- La2Rh4GaP3 [#115]: r2SCAN mean Bader basin volume (La) 19.6 Å³, mean Bader basin volume (Rh) 17.6 Å³, mean Bader basin volume (Ga) 13.1 Å³, mean Bader basin volume (P) 16.4 Å³
- Pt2AgZn6 [#12]: r2SCAN mean Bader basin volume (Pt) 20.4 Å³, mean Bader basin volume (Ag) 15.8 Å³, mean Bader basin volume (Zn) 12.1 Å³
- La5In2Se2 [#64]: r²SCAN+rVV10 mean Bader basin volume (La) 26.4 Å³, mean Bader basin volume (In) 36.3 Å³, mean Bader basin volume (Se) 32.9 Å³
- NbSbO4 [#52]: r2SCAN mean Bader basin volume (Nb) 9.1 Å³, mean Bader basin volume (Sb) 19.0 Å³, mean Bader basin volume (O) 13.7 Å³
- NiSbO2Cl [P21/m]: r²SCAN+U+rVV10 mean Bader basin volume (Ni) 9.9 Å³, mean Bader basin volume (Sb) 18.0 Å³, mean Bader basin volume (O) 12.5 Å³, mean Bader basin volume (Cl) 25.1 Å³
- BiCoO(PO4) [P21/c]: r²SCAN+U mean Bader basin volume (Bi) 19.1 Å³, mean Bader basin volume (Co) 9.6 Å³, mean Bader basin volume (P) 2.8 Å³, mean Bader basin volume (O) 14.2 Å³
- C14H12B2O4 [#14]: r²SCAN+rVV10 mean Bader basin volume (C) 11.5 Å³, mean Bader basin volume (H) 4.7 Å³, mean Bader basin volume (B) 2.1 Å³, mean Bader basin volume (O) 17.9 Å³
- InAl [P21/m]: r2SCAN mean Bader basin volume (In) 24.7 Å³, mean Bader basin volume (Al) 17.8 Å³
- Sc10Sn3Sb3 [#189]: r2SCAN mean Bader basin volume (Sc) 14.4 Å³, mean Bader basin volume (Sn) 37.9 Å³, mean Bader basin volume (Sb) 37.5 Å³
- K5PdAuO2 [P4/mmm]: r²SCAN+rVV10 mean Bader basin volume (K) 23.2 Å³, mean Bader basin volume (Pd) 39.5 Å³, mean Bader basin volume (Au) 54.2 Å³, mean Bader basin volume (O) 17.2 Å³
- Co2PdSn4Se12 [#12]: r²SCAN+rVV10 mean Bader basin volume (Co) 12.0 Å³, mean Bader basin volume (Pd) 19.7 Å³, mean Bader basin volume (Sn) 17.3 Å³, mean Bader basin volume (Se) 29.4 Å³
- SrCuGa2 [#63]: r2SCAN mean Bader basin volume (Sr) 20.2 Å³, mean Bader basin volume (Cu) 17.2 Å³, mean Bader basin volume (Ga) 23.1 Å³
- PdV2Te6 [#12]: r²SCAN+rVV10 mean Bader basin volume (Pd) 18.1 Å³, mean Bader basin volume (V) 11.4 Å³, mean Bader basin volume (Te) 32.1 Å³
- Ti12In3Sn [#47]: r2SCAN mean Bader basin volume (Ti) 15.1 Å³, mean Bader basin volume (In) 27.8 Å³, mean Bader basin volume (Sn) 29.3 Å³
- YMgCo2Ge2 [P-3m1]: r2SCAN mean Bader basin volume (Y) 16.0 Å³, mean Bader basin volume (Mg) 5.0 Å³, mean Bader basin volume (Co) 16.2 Å³, mean Bader basin volume (Ge) 22.0 Å³
- Ba3Bi2RuO9 [#2]: r2SCAN mean Bader basin volume (Ba) 23.3 Å³, mean Bader basin volume (Bi) 15.2 Å³, mean Bader basin volume (Ru) 9.9 Å³, mean Bader basin volume (O) 13.9 Å³
- La2Mg16Ag [R3m]: r2SCAN mean Bader basin volume (La) 30.5 Å³, mean Bader basin volume (Mg) 14.9 Å³, mean Bader basin volume (Ag) 39.8 Å³
- YZrGa6 [#123]: r2SCAN mean Bader basin volume (Y) 14.8 Å³, mean Bader basin volume (Zr) 15.3 Å³, mean Bader basin volume (Ga) 19.1 Å³
- CaCu2O4 [#53]: r2SCAN mean Bader basin volume (Ca) 11.4 Å³, mean Bader basin volume (Cu) 10.8 Å³, mean Bader basin volume (O) 13.0 Å³
- CH3N4NaO2 [P21/c]: r²SCAN+rVV10 mean Bader basin volume (Na) 8.3 Å³, mean Bader basin volume (C) 4.3 Å³, mean Bader basin volume (O) 18.4 Å³, mean Bader basin volume (N) 12.6 Å³, mean Bader basin volume (H) 2.0 Å³
- RbSF5 [#62]: r2SCAN mean Bader basin volume (Rb) 26.0 Å³, mean Bader basin volume (S) 10.2 Å³, mean Bader basin volume (F) 15.1 Å³
- CeP2O6F2 [#164]: r²SCAN+rVV10 mean Bader basin volume (Ce) 16.1 Å³, mean Bader basin volume (P) 2.8 Å³, mean Bader basin volume (O) 16.8 Å³, mean Bader basin volume (F) 14.5 Å³
- Ga2Se2S [#9]: r2SCAN mean Bader basin volume (Ga) 13.9 Å³, mean Bader basin volume (Se) 32.9 Å³, mean Bader basin volume (S) 28.3 Å³
- Sr3P14 [#14]: r2SCAN mean Bader basin volume (Sr) 20.5 Å³, mean Bader basin volume (P) 24.6 Å³